DFT results

PBE0-D3(BJ)/SMD//B3LYP-D4 gives acid hydrolysis of the Si–O bond in the SiO2 cluster model Si(OH)2F-OSi(OH)3 by aqueous H3O⁺ (with 2 extra explicit water molecules and 1 M etchant, via an associative route) (remark: this method missed its lab check; probably too high, as the hydronium must stay beside the bond) a free energy of the pre-reaction complex with respect to the isolated reactants at 25 °C of 15.8 kJ mol⁻¹, a relative Gibbs energy of TS1 (Si-O formation, 25 °C, separated reactants taken as zero) of 57.6 kJ mol⁻¹, a ΔG of the first intermediate (adduct) vs. separated reactants at 25 °C of 52.5 kJ mol⁻¹, a ΔG‡(TS2, H transfer) measured from the separated reactants at 25 °C of 83.8 kJ mol⁻¹, a ΔG of the second intermediate vs. separated reactants (adduct, 25 °C) of 80.9 kJ mol⁻¹ and a free energy of the product complex with respect to the isolated reactants at 25 °C of 41.6 kJ mol⁻¹. ωB97M-V/C-PCM//B3LYP-D4 predicts that the aqueous cleavage of the Si-H bond of Si(OSiH3)2(SiH3)-H (a cluster model of silicon's native oxide) by HF with H3O⁺ (3 further explicit waters, etchant at 1 mol/L, its parts already together, associative path) (remark: this method missed its lab check; the change with temperature is unreliable) has a log10 of the per-bond transition state theory rate in s⁻¹ at 80 °C with 1 M preformed etchant complex of -2.9. HISS predicts that a vacant O site with SH introduced, near the interface of amorphous SiO2 on amorphous InGaZnO4 (within non-crystalline InGaZnO4, 1.3 Å from interface no. 1) (remark: one site in one model; a lower structure may be missing; the passivant doesn't stay bonded at the defect; includes a wider rearrangement of the stack; not checked against measurements) has an Eb (positive if bound) relative to an isolated SH radical at fixed charge +2 of 1.41 eV. HSE06 on r2SCAN geometries gives an O atom (bonded to 3 Ga; 2.67 Å from the defect) at an O vacancy holding one H (charge +1; as H on metal; the missing O was bonded to 3 Ga; nearest metals Ga at 1.7 Å, Ga at 1.9 Å, Ga at 2.3 Å, Ga at 3.0 Å and Ga at 3.7 Å) in amorphous Ga2O3 (remark: such values missed their lab check; a learned potential made the glass) a ¹⁷O quadrupolar coupling constant C_Q of 6.98 MHz. HSE06 predicts that Ga on Si's site near the interface of Si3N4 on the polar faces of GaN (2.6 Å into the amorphous Si3N4 from interface 1, the Ga face, (0001), of GaN against Si3N4, at a site bonded to 4 N, Fermi level at the VBM of GaN, against α-Ga and Si) (remark: one site in one model; the defect moves or rebonds away from this site; a hybrid's energy for a metal is a doubtful reference; not checked against measurements) has an E_f (q = 0) of 3.86 eV and an E_f (q = -1) of 4.68 eV. r2SCAN+rVV10 predicts that the band of the rock of CH2 bonded to C and three Ru (2 modes per cell) at the reacting site after the step ZnEt* → Zn* + Et* (earlier: ZnEt2 dissociates at its bond to Et) on clean (0001) surface of ruthenium (1.0 nm² supercell) (remark: such values missed their lab check in r2SCAN+rVV10; the product may have lower forms) has a lowest harmonic frequency in the band of 613 cm^-1 and a highest harmonic frequency in the band of 618 cm^-1. LDA on r2SCAN+rVV10 geometries predicts that the TiN/o-Hf0.5Zr0.5O2/TiN stack in short circuit ((001)-oriented Pca2_1 film, Ti-terminated (111) electrodes) (8 cation planes thick, ordered alloy, at +1% biaxial strain, rock-salt TiN strained to fit the film, abrupt single-domain model, polarization counted from cubic fluorite) (remark: the same calculation in r2SCAN+rVV10 missed its lab check; includes any change in the interface's bonding) has a change in the interfacial barrier EC − EF on ferroelectric switching (P away from minus toward the electrode) of 0.04 eV. rev-vdW-DF2 gives subsurface oxygen occupying an interstitial position in Si-terminated tetragonal MoSi2(112) (8 O* per cell, areal density 9.7 nm⁻², weakest-binding one moved to its minimum-energy site 2.15–4.3 Å under the surface, other O* staying adsorbed) (remark: this method missed its lab check on pure metals; the layer reconstructs the surface, and other reconstructions may be lower; reference state: metastable, as a structure with another adatom moved lies lower) an energy relative to adsorbed O of 3.55 eV. PW6B95-D3(BJ)//ωB97X-D3(BJ) gives the gas-phase ligand exchange RuCl4 + SiH2Cl2 → RuHCl3 + SiHCl3 (remark: not checked against measurements; a ground state's spin is unsure) an enthalpy of activation at 298 K (singlet pathway, from separated reactants) of 56.0 kJ mol⁻¹. r2SCAN-D4//ωB97X-D3(BJ) gives the gas-phase abstraction Rh(C2H4)2(acac) + F → Rh(CH3C(O)CHC(CH2)O)(C2H4)2 + HF (acac: acetylacetonate) (remark: the same calculation in ωB97M-V missed its lab check on transition metals' reaction enthalpies) an enthalpy of reaction at 298 K of -183.8 kJ mol⁻¹. harmonic transition-state theory on r2SCAN+rVV10//rev-vdW-DF2 predicts that the dissociation of adsorbed AlHF2 into adsorbed AlHF and F on Pt(111) (remark: the same calculation in rev-vdW-DF2 missed its lab check on barriers; no saddle was found on the path) has a base-10 logarithm of the forward reaction rate constant in s⁻¹ at 200 °C of 0.1, a base-10 logarithm of the forward reaction rate constant in s⁻¹ at 300 °C of 2.5, a base-10 logarithm of the forward reaction rate constant in s⁻¹ at 400 °C of 4.2, a log10 of the reverse rate constant in s⁻¹ at 300 °C, per site at unit coverages of 13.1 and a log10 of the fraction of gas-phase collisions with the surface that lead to reaction at 300 °C of -2.6. B3LYP-D4/C-PCM predicts that the intermediate in the aqueous oxidation of the Ge-Si bond of Ge(SiH3)3-SiH3 (a cluster model of SiGe) by H2O2 with HF (3 further explicit waters, etchant at 1 mol/L, its parts already together, multistep oxidation; at this point: with the bond whole) has a germanium–silicon separation along the bond to the leaving group of 2.427 angstrom. PBEsol ΔSCF on r2SCAN+rVV10 geometries predicts that a surface Ni atom (bonded to 4 Si, and to 2 C of the adsorbate; 0.2 Å above the adsorbate-free surface's top heavy atom) beside adsorbed MgCp2 (with a ligand detached from its metal) on clean (010) face of orthorhombic NiSi (Pnma, shortest axis b) (adsorption density 0.89 nm⁻²) (remark: its lab check passed, but had no case like this; the thin slab distorts; the surface is metastable, as it has a lower form; partly dissociated, with a bond stretched by over 18%; at best metastable, as a reacted form is lower) has an EB(Ni 2p3/2) − EB(substrate Ni 2p3/2) of -0.66 eV. PBE0-D3(BJ)//ωB97X-D3(BJ) gives the gas-phase ligand exchange Hf(N(CH3)2)3Cp + AlCl3 → Hf(N(CH3)2)3Cl + AlCpCl2 (remark: not checked against measurements; the saddle lies below the separated products) an enthalpy of activation at 298 K (singlet pathway, from separated reactants) of -65.7 kJ mol⁻¹. PBEsol on HSE06 geometries gives a Si(N)-Hf(Si) pair in beta-Si3N4 (space group No. 176) (charge 0, spin 1/2, on the N site with 3 Si at a mean 1.74 Å, about C1 symmetry, nucleus: Si with 4 N at 1.71 to 1.76 Å, 3.49 Å from the atom with the most spin) a site spin magnetisation (Voronoi-cell integration) of 0.003 electrons. harmonic transition-state theory on rev-vdW-DF2 predicts that Rh(CH2CHCH2)(CO)2(ads) → Rh(CO)2(ads) + CH2CHCH2(ads) on O-covered Rh(211), initial O coverage 7.5 atoms nm⁻² (1.07 nm² surface supercell) (remark: this method missed its lab check on clean surfaces' barriers; the layer rearranges into a higher form than its reference, and a lower one may exist; may be too fast, as any rise to the separated fragments isn't counted) has a base-10 logarithm of the forward reaction rate constant in s⁻¹ at 200 °C of 10.4, a base-10 logarithm of the forward reaction rate constant in s⁻¹ at 300 °C of 11.0, a base-10 logarithm of the forward reaction rate constant in s⁻¹ at 400 °C of 11.4 and a log10(reaction probability per collision from the gas) at 300 °C, site blocking by the layer ignored of 0.0. PBEsol on HSE06 geometries predicts that the point defect Y(Hf) in zircon-type HfSiO4 (charge 0, spin 1/2, about C1 symmetry, nucleus: Si with 4 O at 1.60 to 1.66 Å, 1.66 Å from the atom with the most spin) (remark: the defect's images may have set the spin's place) has a site spin magnetisation (Voronoi-cell integration) of -0.005 electrons. rev-vdW-DF2 predicts that the band of the bend of NH bonded to three Al (the 4th highest in wavenumber of 4 such; 2 modes per cell) at the reacting site before the step N-H* + N-Hf(NH2)3* → (N)2Hf(NH2)2* + NH3 (earlier: HfCl4 binds at N-H and loses Cl as HCl, then NH3 replaces the grafted group's Cl with NH2, releasing HCl (three times)) on (NH2 + H)/AlN(10-10) at full coverage (one NH2 atop each surface Al, one H atop each surface N) (0.9 nm² supercell) (remark: not checked against measurements) has an out-of-plane IR intensity per cell of 3.8 km/mol. PBEsol on r2SCAN geometries predicts that the Al recoil in AlSb (space group No. 216) (E_recoil = 7.57 eV, single run, T = 0 K, N = 144 atoms, CN = 4 (Sb), PKA direction [0.34 0.92 -1], 49° off the PKA→Sb bond vector, impact parameter b = 1.1 Å to Al 4.2 Å ahead) (remark: not checked against measurements) has a total formation energy of the relaxed residual defects of 3.82 eV. rev-vdW-DF2//r2SCAN+rVV10 gives the reaction O(surface) + 1/2 S2(g) → S(surface) + 1/2 O2(g) on initially bare rutile GeO2(110), after replacing 8.4 O per nm² by S (surface unit cell of 1.07 nm²) (remark: not checked against measurements; a rebuilt layer, which a real surface needn't reach; sensitive to the slab's thickness) a cumulative average reaction energy up to this coverage, starting from zero of 1.72 eV. r2SCAN gives C on O's site near the interface of amorphous Al2O3 on amorphous InGaZn4O7 (6.6 Å into the amorphous InGaZn4O7 from interface 1) (remark: one site in one model; a metastable level in HSE06; the glass itself may hold the carrier; includes a wider rearrangement of the stack; the same calculation in HSE06 missed its lab check) a Fermi level above the amorphous InGaZn4O7 VBM at which charge states +3 and +2 have equal formation energy of 0.68 eV and a Fermi level above the amorphous InGaZn4O7 VBM at which charge states -1 and -2 have equal formation energy of 1.20 eV. TASK predicts that an O vacancy with added 2 H near the interface of amorphous Al2O3 on SnO(001) (within non-crystalline Al2O3, 1.1 Å from interface no. 1) (remark: one site in one model; shallow levels aren't counted) has a lowest-energy charge state over the entire SnO bandgap of 0.00 e. HSE06 predicts that LiIr3 (space group No. 44) (remark: not checked against measurements) has a G/A (ballistic) across (111) of 1.08 ×10¹⁵ S/m² and an orientation-averaged ballistic conductance per unit area of 0.946 ×10¹⁵ S/m². HSE06 gives a Si(Hf)-Mg(Hf) pair in ferroelectric orthorhombic HfO2 (charge -3, spin 1/2, about C1 symmetry, nucleus: O with 3 Hf at 2.04 to 2.14 Å, 2.82 Å from the atom with the most spin) (remark: the electron may be partly the host's own) a Np↑ − Np↓ in the atom's PAW sphere of 0.013 electrons.